an extra Al atom in organosilicate glass (SiCOH) with CH2 as a quarter of its bridges, Fermi level at mid-gap by PBEsol on r2SCAN geometries (remark: not checked against measurements; the glass is a bond-switching model) => most stable charge state 1 e
extra Li atom in organosilicate glass (SiCOH) with one methyl group to three Si, Fermi level at mid-gap by r²SCAN (remark: not checked against measurements; the glass is a bond-switching model) => most stable charge state 1 e
cubic Si (space group Fd-3m), Sn_Si at the perfect screw dislocation, Burgers vector 1/2⟨110⟩, line along ⟨110⟩, core structure: glide set, reconstructed with a double period, one defect per 15.4 Å of line by HSE06 on r2SCAN geometries (remark: not checked against measurements) => lowest-formation-energy charge state in the dislocation core, EF at midgap 0.00 e, lowest-formation-energy charge state in the bulk crystal, EF at midgap 0.00 e
interstitial Mg in amorphous AlN, Fermi level at mid-gap by DD-PBE0 on r2SCAN geometries (remark: not checked against measurements; a learned potential made the glass) => most stable charge state 2 e